Relaxed structures from a DFT study of the reaction Mo(CH2CHCHCH2)3* → Mo(CH2CHCHCH2)2(CH2CHCCH2)* + H* on Mo(110) precovered with 11.4 O per nm²

They can include metastable forms and reference structures, such as a clean host or a free molecule. Learned potentials proposed many of the starting structures, and made any amorphous part.

A slab (Mo100O20), relaxed in rev-vdW-DF2 with the first 50 atoms held:
120
Lattice="13.6343 0 0 -4.5448 12.8545 0 0 0 27.5" pbc="T T F"
Mo 0 0 6
Mo 2.727 0 6
Mo 5.454 0 6
Mo 8.181 0 6
Mo 10.907 0 6
Mo -0.909 2.571 6
Mo 1.818 2.571 6
Mo 4.545 2.571 6
Mo 7.272 2.571 6
Mo 9.998 2.571 6
Mo -1.818 5.142 6
Mo 0.909 5.142 6
Mo 3.636 5.142 6
Mo 6.363 5.142 6
Mo 9.089 5.142 6
Mo -2.727 7.713 6
Mo 0 7.713 6
Mo 2.727 7.713 6
Mo 5.454 7.713 6
Mo 8.181 7.713 6
Mo -3.636 10.284 6
Mo -0.909 10.284 6
Mo 1.818 10.284 6
Mo 4.545 10.284 6
Mo 7.272 10.284 6
Mo 0.909 1.286 8.226
Mo 3.636 1.286 8.226
Mo 6.363 1.286 8.226
Mo 9.089 1.286 8.226
Mo 11.816 1.286 8.226
Mo 0 3.856 8.226
Mo 2.727 3.856 8.226
Mo 5.454 3.856 8.226
Mo 8.181 3.856 8.226
Mo 10.907 3.856 8.226
Mo -0.909 6.427 8.226
Mo 1.818 6.427 8.226
Mo 4.545 6.427 8.226
Mo 7.272 6.427 8.226
Mo 9.999 6.427 8.226
Mo -1.818 8.998 8.226
Mo 0.909 8.998 8.226
Mo 3.636 8.998 8.226
Mo 6.363 8.998 8.226
Mo 9.089 8.998 8.226
Mo -2.727 11.569 8.226
Mo 0 11.569 8.226
Mo 2.727 11.569 8.226
Mo 5.454 11.569 8.226
Mo 8.181 11.569 8.226
Mo 0.074 0.001 10.448
Mo -0.007 7.715 10.432
Mo 2.719 7.713 10.422
Mo 5.452 7.689 10.421
Mo 10.879 7.696 10.432
Mo -0.886 10.258 10.419
Mo 1.823 10.266 10.446
Mo 4.559 10.25 10.444
Mo -0.878 2.566 10.468
Mo 1.856 2.572 10.467
Mo 4.579 2.568 10.463
Mo 7.3 2.561 10.463
Mo 10.02 2.559 10.469
Mo 3.641 5.148 10.473
Mo 6.361 5.131 10.459
Mo 9.072 5.136 10.462
Mo 11.817 5.13 10.461
Mo 0.918 5.151 10.48
Mo 8.176 7.72 10.508
Mo 7.32 10.238 10.479
Mo -3.594 10.251 10.509
Mo -1.745 12.834 10.468
Mo 0.968 12.846 10.462
Mo 3.686 12.829 10.464
Mo 6.415 12.82 10.465
Mo -0.98 6.322 12.635
Mo 0.864 8.979 12.582
Mo 3.588 8.959 12.551
Mo 5.701 11.524 12.617
Mo 1.101 1.226 12.709
Mo 3.801 1.234 12.718
Mo 9.254 1.238 12.72
Mo 6.546 1.259 12.709
Mo 11.964 1.26 12.728
Mo 0.057 3.765 12.722
Mo 2.772 3.775 12.71
Mo 5.507 3.787 12.71
Mo 8.237 3.793 12.725
Mo 10.947 3.779 12.716
Mo 7.175 6.343 12.714
Mo 9.935 6.347 12.663
Mo 1.71 6.414 12.679
Mo 4.42 6.387 12.669
Mo -1.873 8.774 12.651
Mo 6.166 8.881 12.664
Mo -2.39 11.483 12.718
Mo 0.312 11.613 12.689
Mo 2.982 11.557 12.664
Mo 8.533 11.672 12.657
Mo 8.808 9.102 13.088
O -0.707 10.146 13.663
O 7.162 10.419 13.664
O 3.037 5.479 13.845
O 10.315 8.052 13.815
O 7.864 0.223 13.888
O 10.58 0.242 13.866
O 2.427 0.266 13.892
O 5.164 0.283 13.906
O 13.315 0.378 13.917
O 1.373 2.861 13.914
O 4.096 2.866 13.901
O 6.829 2.879 13.915
O 9.562 2.865 13.921
O 12.286 2.884 13.917
O 8.528 5.447 13.891
O 0.351 5.475 13.859
O 5.729 5.469 13.871
O 11.288 5.467 13.858
O 7.417 7.953 13.947
O 9.778 10.66 13.902
